Calculations on Al(CH3)3 adsorbed on Al-terminated RuAl(100) precovered with 1.9 chd per nm² (1.61 nm² cell, chd: 1,3-cyclohexadiene) with rev-vdW-DF2 (remark: this method missed its lab check on clean surfaces; the clean surface's cell may differ in width) yield a shift in adsorption energy vs. the clean surface (positive if weaker) of -0.05 eV. Calculations on an O atom (bonded to 1 In and 3 Zn; 3.89 Å from the defect) at interstitial H (charge -1; as a hydroxyl; nearest metals Zn at 2.0 Å, Zn at 2.3 Å, Zn at 2.5 Å, Zn at 2.5 Å and Zn at 2.8 Å) in amorphous In-Zn oxide (In:Zn = 1:5) with LAK on r²SCAN geometries (remark: such values missed their lab check; a learned potential made the glass; it may ionize in a larger cell; metals trap two of the electrons, and in HSE06 such forms are almost never as stable as charge +1) yield a ¹⁷O NMR quadrupolar coupling parameter C_Q of -2.24 MHz. Calculations on N on O's site near the interface of amorphous HfO2 on amorphous InGa3Zn2O8 (2.3 Å into the amorphous InGa3Zn2O8 from interface 1) with HSE06 hybrid DFT (remark: one site in one model; the glass itself may hold the carrier; includes a wider rearrangement of the stack; its depth differs with its charge; this method missed its lab check) yield a Fermi level above the amorphous InGa$_{3}$Zn$_{2}$O$_{8}$ VBM at which charge states +4 and +1 have equal formation energy of 2.31 eV and a Fermi level above the amorphous InGa$_{3}$Zn$_{2}$O$_{8}$ VBM at which charge states +4 and 0 have equal formation energy of 2.31 eV. Calculations on solid In(tBu)3 (molecular crystal, space group P21/c, 4 formula units per primitive cell) with r²SCAN+rVV10//rev-vdW-DF2 (remark: the same calculation in rev-vdW-DF2 missed its lab check on differences between like compounds) yield a sublimation enthalpy ΔH$_{sub}$ at 298 K of 95.8 kJ mol⁻¹. With r²SCAN+rVV10, we obtain for the reaction Al(OH)* + F* + H2O(g) → Al(OH)2* + HF(g) at a top Al atom (originally bonded to 5 F) on 5-fold site of α-AlF$_{3}$(01$\bar{1}$2) (1.92 nm² cell) (remark: not checked against measurements) a reaction energy of the ligand uptake step of 0.23 eV. Calculations on Si$_{2}$Cl$_{6}$* → 2 SiCl$_{3}$* on Si-terminated TaSi$_{2}$(10$\bar{1}$2) with 15.7 nm⁻² of preadsorbed F (1.53 nm² cell) with harmonic transition-state theory on RPBE//rev-vdW-DF2 (remark: the layer has a lower arrangement that the search missed; the barrier may be far too high, as the path may not begin at the reactant's lowest pose; the surface itself rearranges; counts from the reactant's rearranged layer; the top may be too high, as its layer is in a higher form than the reactant's; the search may have missed a lower arrangement of the layer; may include a further rebuilding of the surface; may be too fast, as any rise to the separated fragments isn't counted; further bonds break past the saddle) yield a log10 of the reactive sticking coefficient at 300 °C, neglecting site blocking by the layer of -54.0. With HSE06 hybrid DFT, we obtain for the Cr$_{\mathrm{La}}$ defect in A-type lanthanum oxide (charge +1, spin 1, about C3v symmetry, nucleus: La with 7 O at 2.36 to 2.67 Å, 3.98 Å from the atom with the most spin, mean of 6 alike) a net spin within the atom's Voronoi cell of 0.000 electrons. Calculations on the cleavage of the Ge–Si bond by aqueous HF$_{2}$⁻ in the GeH$_{2}$F-SiH$_{3}$ cluster model of SiGe (3 further explicit waters, etchant at 1 mol/L, an alternative to the lowest path found, direct path with no adduct) with LC-ωPBE-D3(BJ)/SMD//B3LYP-D4 (remark: this method missed its lab check; ωB97M-V's barriers for Ge and SiGe are far above those from measured etch rates) yield an effective activation Gibbs energy at 25 °C (maximum rise above the lowest preceding minimum, reactants included) of 167.0 kJ mol⁻¹. Calculations on GaAs (F-43m) with Hf on 1.56% of the Ga sites (3.4×10²⁰ cm⁻³) (periodic array of neutral dopants, at the undoped r2SCAN lattice, no spin-orbit coupling) with r2SCAN meta-GGA (remark: not checked against measurements; dopant states pin the Fermi level, so the carrier count is an estimate) yield a conduction valley offset ΔE$_{L}$ from the band edge (undoped host) of 0.410 eV and a doping shift ΔE$_{L}$ − ΔE$_{c}$ of the CB valley at L relative to the band edge of -0.014 eV. Calculations on the Vac$_{\mathrm{N}}$ defect in cubic boron nitride (net spin 0 μB at charge +1 and 1 μB at charge 0) with r²SCAN + one-dimensional multiphonon theory with HSE06 coupling (remark: the carrier changes its orbital on the way; from an extrapolated curve; other routes probably dominate; such values missed their lab check badly, and real capture can be far faster) yield a direct nonradiative multiphonon electron capture cross section at T = 300 K, initial charge state +1 of 3.7e-16 cm². With RPBE, we obtain for V in Im-3m (in tension along [111], other stresses relaxed) (remark: past the first instability in r2SCAN) a true tensile stress at 27.5% strain of 26.3 GPa, a true tensile stress at 30% strain of 27.9 GPa, a true tensile stress at 32.5% strain of 29.2 GPa, a true tensile stress at 35% strain of 30.1 GPa, a true tensile stress at 37.5% strain of 30.4 GPa and a true tensile stress at 40% strain of 29.7 GPa. Calculations on the reaction ZrCp2Cl* → ZrCpCl* + (Cp)* on Si-terminated ZrSi2(021) (axes c < a < b) with rev-vdW-DF2 (remark: DFT didn't follow the whole path) yield a Zr-C bond length in the transition state (breaking bond) of 2.97 Å, a magnitude of the TS imaginary frequency with the slab atoms held fixed of 72 cm-1, a net QTAIM charge on the adsorbate in the transition state of 0.16 e and a zero-point energy correction to the forward activation energy of -0.08 eV. Calculations on vanadium (V, which isn't a vacancy) on Si's site in Si2N2O in Cmc21 (charge 0, spin 1/2, about C1 symmetry, nucleus: V with 1 O at 1.75 Å and 3 N at 1.84 to 1.85 Å, part of the defect and with the most spin) with PBEsol on HSE06 geometries (remark: transition-metal guests' couplings missed their lab check; the orbital term is left out, and may be large) yield a ⁵¹V anisotropic hyperfine coupling constant b (A$_{∥}$ = A$_{iso}$ + 2b) of -85.5 MHz. Calculations on Hf on Al's site next to Zr on Al's site in wurtzite AlN in P63mc (in its lowest form at each charge) with HSE06 hybrid DFT (remark: not checked against measurements) yield a defect level E(0/-1) − E$_{v}$, hydrostatic strain with ΔV/V₀ = -1.5% of 4.917 eV, a defect level E(0/-1) − E$_{v}$, hydrostatic strain with ΔV/V₀ = +1.5% of 4.880 eV, a defect level E(0/-1) − E$_{v}$, (001) biaxial strain of -2% of 5.136 eV, a defect level E(0/-1) − E$_{v}$, (001) biaxial strain of +2% of 4.664 eV, a defect level E(0/-1) − E$_{v}$ in the most stable orientation, uniaxially stressed along [100] to -1% strain of 4.929 eV and a defect level E(0/-1) − E$_{v}$ in the most stable orientation, uniaxially stressed along [100] to +1% strain of 4.826 eV. Calculations on a Ga atom (bonded to 4 O; 3.93 Å from the defect) at an O vacancy (charge 0; the missing O was bonded to 2 In, 1 Ga and 1 Zn; nearest metals Zn at 1.7 Å, Ga at 2.0 Å, In at 2.4 Å, In at 2.6 Å and Ga at 3.2 Å) in a-InGaZnO (In:Ga:Zn = 4:1:1) with LAK on r²SCAN geometries (remark: such values missed their lab check; a learned potential made the glass) yield a ⁷¹Ga QCC (C_Q) of 27.9 MHz. With HSE06 hybrid DFT, we obtain for the Ga$_{\mathrm{P}}$ defect in zincblende gallium phosphide (in its lowest form at each charge) (remark: the spin is unsure; not checked against measurements) a (-1/0) CTL above the VBM of 0.84 eV, a pressure coefficient of the energy separation from the VBM up to the (0/-1) level of -3 meV/GPa and a pressure coefficient of E$_{C}$ − ε(0/-1) of -17 meV/GPa. With RPBE ΔSCF on r²SCAN+rVV10 geometries, we obtain for a C atom (bonded to O and 3 C) of intact adsorbed tBuOH on Ir(111)-(2×2) with 0.25 ML of O in fcc sites (coverage 0.98 per nm²) (remark: its lab check passed, but had no case like this) a C 1s core-level binding energy relative to E$_{F}$ (calibrated against one experimental peak) of 286.30 eV. With LAK on r²SCAN geometries, we obtain for an O atom (bonded to 3 In and 1 Zn; 3.69 Å from the defect) at an O vacancy (charge 0; the missing O was bonded to 3 In; nearest metals In at 1.5 Å, In at 1.9 Å, In at 2.7 Å, In at 2.8 Å and Zn at 2.9 Å) in amorphous oxide of In and Zn in the atomic ratio 5:1 (remark: such values missed their lab check; a learned potential made the glass; the sign means little, as η is near 1) a ¹⁷O NMR quadrupolar coupling parameter C_Q of 2.04 MHz. With r2SCAN meta-GGA, we obtain for the (Vac$_{\mathrm{As}}$–C$_{\mathrm{As}}$) defect complex in ZB gallium arsenide (net spin 0 μB at charge +2 and 1 μB at charge +1) (remark: one charge is never the lowest (negative U); such barriers missed their lab check, and real ones can be far lower) a classical barrier for hole capture at charge state +1 (configuration-coordinate diagram) of 0.04 eV and an E$_{b}$ (Marcus), hole capture, q = +1 of 0.03 eV. With r²SCAN on HSE06 geometries, we obtain for the (H$_{\mathrm{i}}$–Sc$_{\mathrm{Mg}}$) defect complex in B1 magnesium oxide (charge +1, spin 1/2, about C3v symmetry, nucleus: Mg with 6 O at 2.08 to 2.11 Å, 3.38 Å from the atom with the most spin, mean of 3 alike) (remark: this charge is never the stable one) a ²⁵Mg NQCC of -1.01 MHz and a net spin within the atom's Voronoi cell of 0.003 electrons. Calculations on the reaction Ru(CH2CHCHCH2)(PhEt)* → Ru(CH2CHCHCH)(PhEt)* + H* on Ru(10-15) precovered with 11.8 H per nm² (1.69 nm² cell, PhEt: ethylbenzene) with RPBE//rev-vdW-DF2 (remark: an adsorbate's ring lies on the surface, and has nearly left its metal; the barrier may be too low, as DFT didn't follow the whole path) yield a reaction barrier measured from the adsorbed reactant of 0.69 eV. With r²SCAN+rVV10, we obtain for a surface In atom (bonded to 5 O, and to O of the adsorbate; 0.9 Å below the adsorbate-free surface's top heavy atom) beside intact adsorbed iPrOH on bare bixbyite In2O3(111) (coverage 0.56 per nm²) a shortest In–O bond of 2.15 Å, a longest In–O bond length of 2.18 Å and a surface–adsorbate In–O bond length of 2.39 Å. With rev-vdW-DF2, we obtain for the band of the rock of CH3 bonded to N (mixed with the rock of CH3 bonded to C; the 3rd highest in wavenumber of 3 such; 2 modes per cell) at the reacting site after the step Hf(NEtMe)4 → Hf(NEtMe)3* + NEtMe* on β-Si$_{3}$N$_{4}$(0001) with no adsorbed species (1.5 nm² cell) (remark: not checked against measurements; the product may have lower forms) a surface-normal component of the infrared intensity per cell of 1.0 km/mol. With harmonic transition-state theory on rev-vdW-DF2, we obtain for the reaction TaF5* → TaF4* + F* on Al-terminated Al3Ta(110) precovered with 3.6 CH3CH(CH2)CH3 per nm² (1.4 nm² cell) (remark: this method missed its lab check on clean surfaces' barriers; the layer rearranges into a higher form than its reference, and a lower one may exist; any barrier to entering the layer is left out; may be too fast, as any rise to the separated fragments isn't counted) a log10 of the reactive sticking coefficient at 300 °C, neglecting site blocking by the layer of 0.0.